Calculated properties

Calculations on the (010) surface plane of CaNbBi₂O₈ [No. 65] (10.7 Å film) with r2SCAN+D3(BJ)-ATM yield a work function of 6.0 eV.

With r2SCAN+SOC, we obtain for the (110) surface plane of L21 ScCu₂Ga (8.6 Å film) a work function of 3.9 eV.

Calculations on the (100) surface plane of LaNbPO [No. 129] (12.0 Å film) with HISS yield a work function of 3.5 eV.

With DFT (r2SCAN), we obtain for a (010) film of Ca₃PdCu (about 8 Å thick (on the ordered crystal's own axes)) a work function of 2.9 eV.

Calculations on the (110) surface plane of MgYAu₂ [No. 123] (7.2 Å film) with HSE12s yield a work function of 3.4 eV.

Calculations on the (101̄0) surface plane of Zr₃Ir₂PdAl₃ [No. 189] (6.2 Å film) with hybrid DFT (HSE06) yield a work function of 3.7 eV.

With DFT (PBEsol), we obtain for a (100) film of RuCoNiAl (about 7 Å thick, with Pt for the outermost Al) a work function of 5.1 eV.

With DFT (r2SCAN), we obtain for the (001) surface plane of Mg₄Co [No. 15] (11.7 Å film) (remark: doubtful) a work function of 3.4 eV.

Calculations on the (10-10) surface of CaCd2 [P63/mmc] (10.3 Å film) with v2-sregTM yield a work function of 3.2 eV.

With DFT (PBEsol), we obtain for the (110) surface plane of Zr₂TiNbN₄ [No. 99] (4.4 Å film) a work function of 2.8 eV.

With HISS, we obtain for a (110) film of TaPt5 (about 14 Å thick ({311} on the underlying cubic axes), with Rh for the outermost Pt) a work function of 4.9 eV.

Calculations on the (0001) surface plane of hexagonal ZrPt₃ (11.5 Å film) with hybrid DFT (HSE06) yield a work function of 5.0 eV.

Calculations on the (110) surface of Mg3Gd [Fm-3m] (5.1 Å film) with hybrid DFT (HSE06) (remark: not the ground state) yield a work function of 3.4 eV.

With DFT (PBEsol), we obtain for the (010) surface plane of Y₆AsSb₅ [No. 12] (6.4 Å film) a work function of 4.1 eV.

With HLE17, we obtain for the (112̄0) surface plane of MgScIr₂Ga₂ [No. 164] (8.7 Å film) a work function of 4.8 eV.

With DFT (r2SCAN), we obtain for the (112̄0) surface plane of Hf₂ZnN [No. 166] (4.8 Å film) a work function of 3.7 eV.

With DFT (PBEsol), we obtain for the (11-20) surface of MoRu4Co [P-6m2] (6.7 Å film) a work function of 4.4 eV.

With vdW-DF-C09, we obtain for the (001) surface plane of Ti₃MoRh [No. 63] (4.4 Å film) a work function of 4.0 eV.

Calculations on a (001) film of Ta₂Rh₂In (about 8 Å thick (on the ordered crystal's own axes), with Nb for the outermost Ta) with PBEsol+SOC yield a work function of 4.3 eV.

Calculations on a (100) film of SrPd₄Si₄ (about 8 Å thick (on the ordered crystal's own axes), with Ni for the outermost Pd) with DFT (r2SCAN) yield a work function of 4.2 eV.

Calculations on the (110) surface plane of VWGe₄ [No. 123] (4.6 Å film) with DFT (r2SCAN) yield a work function of 4.5 eV.

With DFT (PBEsol), we obtain for the (100) surface plane of LaZr₂Ga₂ [No. 139] (8.5 Å film) a work function of 3.4 eV.

With DFT (r2SCAN), we obtain for the (110) surface plane of Ta₄W₃Mo₄ [No. 12] (13.3 Å film) a work function of 4.5 eV.

Calculations on a neutral S vacancy (V_{S}) in a sheet of ordered NiSe₁.₅S₀.₅ (36-atom cell) with WC (remark: doubtful) yield a work function of 5.3 eV.